First-principles data

r²SCAN run on Σ9(114) Cu with O_i at GB site 1 finished: ΔE_seg per defect = -0.72 eV, grain boundary energy = 0.31 J m⁻², grain boundary expansion = 0.486 Å, specific resistance = 0.419 fΩ m²
r2SCAN (CP2K, relaxed, spin orbit: False) run on Ga migration path Si(0)-Si(+2)-O at the SiO₂-on-Si(001) interface (model A, entry 57, Si-Si spacing 2.32 Å, Si-O-Si angle 148 deg) finished: E_form vs. the atom in crystalline Si = 3.14 eV
the mean of r2SCAN and BEEF-vdW run on oxygen on a monolayer of Pt on Rh on Ru(0001) at +3.5% strain finished: adsorption energy E_ads of O at 1/4 monolayer = -0.76 eV, differential O adsorption energy from 1/4 to 1/2 ML = -0.4 eV, energy of interchanging the first and second layers of the O-covered surface = -0.25 eV/atom
r2SCAN (VASP, relaxed, k points: 3) run on B in a void of the film (site 1, with 2 Ti and 4 Si as neighbours) at a contact of amorphous Ti0.50Si0.50 on Si, wide sample 8 finished: energy of segregation from the bulk = -0.4 eV, electron barrier height shift = 0.021 eV, dopant-induced volume change = 4.18 Å³
HSE06 with spin–orbit coupling run on Si/amorphous Co₀.₅₀Si₀.₅₀ interface (sample 1) with Sn in place of Si at site 2 of layer 1 (neighboring atoms: 3 Co and 4 Si) finished: energy of segregation from the bulk = 0.08 eV, electron barrier height shift = -0.03 eV
a tunnelling model on HSE06 with spin–orbit coupling run on In for Si in plane 3 (site 2, with 4 Si as neighbours) at a contact of amorphous Ti0.50Si0.50 on Si, sample 1 finished: log10 of the specific contact resistivity in Ω·cm² = -8.78
r2SCAN (our DFT code, free layers: 2, k points: 12, layers: 4) run on O₂ on bare (111)-oriented rhodium (remark: may be unconverged) finished: electron work function prior to the arrival of O₂ = 5.14 eV
HSE06 with spin–orbit coupling run on silicon contacted by amorphous Ti₀.₅₀Si₀.₅₀ (sample 26) with As in place of Si at site 4 of plane 4 (4 neighboring Si atoms) finished: energy of segregation from the bulk = -0.3 eV, electron barrier height shift = -0.485 eV
r²SCAN run on (10-13) grain boundary in ruthenium with carbon occupying interstitial position 3 finished: grain boundary expansion = 0.355 Å, specific resistance = 0.516 fΩ m²
the mean of r2SCAN and BEEF-vdW run on O adlayer on a monolayer Mo film on the Pd(111) substrate finished: adsorption energy E_ads of O at 1/4 monolayer = -4.08 eV, differential O adsorption energy from 1/4 to 1/2 ML = -4.08 eV, adsorption energy of oxygen on increasing the coverage from 1/2 to 1 ML = -3.75 eV, change in surface work function upon adsorption of 1/4 ML = -0.07 eV, O–surface stretching frequency at 1/4 ML = 489 cm⁻¹, energy of interchanging the first and second layers of the O-covered surface = 0.92 eV/atom
BEEF-vdW (VASP) run on O₂ on a single molybdenum adlayer on the (110) face of tungsten with 1/4 of a monolayer of chemisorbed oxygen finished: O₂ dissociation activation energy E_a = 0.00 eV, E_ads(O₂, dissociative) = -7.02 eV, electron work function prior to the arrival of O₂ = 4.99 eV
HSE run on Si hopping along Si⁰-Si²⁺-O at a Si(001)/SiO2 interface, model B (entry 46: Si-Si 2.34 Å, Si-O-Si 150°) at +7.0% strain finished: E_form vs. the atom in crystalline Si = 3.09 eV, ΔE of the hop = 0.190 eV
r2SCAN (VASP, unrelaxed, k points: 4, spin orbit: False) run on Sn for Si in plane 3 (site 3, with 4 Si as neighbours) at a contact of amorphous Mo0.33Si0.67 on Si, sample 2 finished: energy of segregation from the bulk = -0.16 eV, electron barrier height shift = -0.01 eV
r²SCAN run on P in a void of the film (site 2, with 3 Hf and 5 Si as neighbours) at a contact of amorphous Hf0.50Si0.50 on Si, sample 3 (remark: the film changed) finished: dopant-induced volume change = 11.1 Å³, residual energy (dopant removed) = -0.53 eV, magnitude of the volume change remaining once the dopant is removed = 2.6 Å³
HSE06 with spin–orbit coupling run on P substituting for Si in atomic plane 3 of the interface between amorphous Ti₀.₅₀(Si,Ge)0.50 and Si₀.₅Ge₀.₅ (site 1, coordinated by 2 Ge and 2 Si, sample 6) finished: energy of segregation from the bulk = -1.02 eV, electron barrier height shift = -0.470 eV
r²SCAN run on Si/amorphous Ti₀.₅₀Si₀.₅₀ interface (sample 7) with Sb in place of Si at site 3 of layer 1 (neighboring atoms: 4 Ti and 2 Si) finished: dopant-induced volume change = 12.2 Å³, residual energy (dopant removed) = 0.013 eV, magnitude of the volume change remaining once the dopant is removed = 2.3 Å³
HSE run on O–Si(IV)–O migration pathway of lithium at the interface between Si(001) and SiO₂ for charge state +1 (structure B strained by +1.0%, around site 30, Si–O–Si bridges of 153° and 157°) finished: form. energy (ref. atom in c-Si and same-charge host) = -2.54 eV, ΔE of the hop = -0.170 eV, migration energy barrier = 0.34 eV
ωB97M-V (Psi4) run on the insertion of SiH(OCH3) into H3Si-OH finished: E_bind of the complex = 32.86 kJ mol⁻¹
r2SCAN (VASP, on a learned potential's structure, cutoff ev: 450, mesh ang: 32, semicore: True) run on Σ3 (111) twin boundary in molybdenum with sulfur replacing the host atom at the spacious site finished: ΔE_seg per defect = -2.56 eV
r2SCAN (VASP, on a learned potential's structure, cutoff ev: 450, mesh ang: 32) run on Σ11(113) Ir GB in a 2-fold simulation cell with solute N inserted into interstitial void 1 finished: ΔE_seg per defect = 0.39 eV, grain boundary energy = 0.87 J m⁻²
HSE06 with spin–orbit coupling run on silicon contacted by amorphous Ti₀.₅₀Si₀.₅₀ (sample 23) with Al in place of Si at site 1 of plane 2 (4 neighboring Si atoms) finished: energy of segregation from the bulk = -0.6 eV, electron barrier height shift = 0.300 eV
the mean of r2SCAN and BEEF-vdW run on oxygen on a monolayer of Ni on Cu(111) at -1% strain finished: adsorption energy E_ads of O at 1/4 monolayer = -2.58 eV, energy of interchanging the first and second layers of the O-covered surface = 0.34 eV/atom
r²SCAN run on substitutional C on Si site 1 (1 Ti, 1 Ge and 3 Si neighbors) in plane 1 of the amorphous Ti₀.₅₀(Si,Ge)0.50/Si₀.₅Ge₀.₅ interface (sample 17) finished: dopant-induced volume change = -16.4 Å³, residual energy (dopant removed) = 0.00046 eV, magnitude of the volume change remaining once the dopant is removed = 0.35 Å³
r²SCAN run on Sb for Si in plane 3 (site 1, with 4 Si as neighbours) at a contact of amorphous Mo0.33Si0.67 on Si, sample 2 finished: dopant-induced volume change = 8.74 Å³, residual energy (dopant removed) = 0.021 eV, magnitude of the volume change remaining once the dopant is removed = 1.3 Å³
HSE run on Si hopping along O-Si⁴⁺-NH(for O) at a Si(001)/SiO2 interface, model A (around 19: Si-O-Si 144° and 155°) finished: E_form vs. the atom in crystalline Si = 2.73 eV, ΔE of the hop = 0.830 eV, migration energy barrier = 1.98 eV
kinetic Monte Carlo on BEEF-vdW (VASP) run on ruthenium (0001) surface with adsorbed O from an O₂ exposure of 2 × 10⁻⁶ Torr·s at 200 K finished: θ_O = 0.52 ML
HSE run on Ge moving along the O-Si⁴⁺-O linkage at the boundary of SiO₂ with (110)-oriented silicon (structure D, around site 16, 129° and 152° Si-O-Si bridges) finished: E_form vs. the atom in crystalline Si = 3.67 eV
r²SCAN run on (10-12) grain boundary in ruthenium with oxygen occupying interstitial position 1 finished: ΔE_seg per defect = -2.07 eV, grain boundary energy = -0.933 J m⁻², grain boundary expansion = 0.511 Å, specific resistance = 0.749 fΩ m²
r2SCAN (CP2K, on a learned potential's structure, mesh ang: 28, transmission mesh ang: 130) run on Cu Σ9(114) GB with interstitial S (site 1) and substitutional C (large-volume site) finished: specific resistance = 0.796 fΩ m²
HSE06 (CP2K, on relaxed structures, arrangements: 3, mesh basis: TZV2P) run on H hopping along Si⁰-Si¹⁺-O at a thick Si(001)/SiO2 interface, model H (entry 29: Si-Si 2.36 Å, Si-O-Si 145°) finished: E_form vs. the atom in crystalline Si = -0.03 eV
the mean of r2SCAN and BEEF-vdW run on oxygen on a monolayer of Co on Co on Ni(111) finished: adsorption energy E_ads of O at 1/4 monolayer = -2.57 eV, change in surface work function upon adsorption of 1/4 ML = 0.63 eV, energy of interchanging the first and second layers of the O-covered surface = 0.00 eV/atom
HSE06 (VASP, unrelaxed, k points: 2) run on Si₀.₅Ge₀.₅ contacted by an amorphous Ti₀.₃₃(Si,Ge)0.67 film containing gallium on germanium site 6 (adjacent to 3 Ti, 1 Ge and 2 Si, sample 3) finished: energy of segregation from the bulk = -0.78 eV, electron barrier height shift = 0.048 eV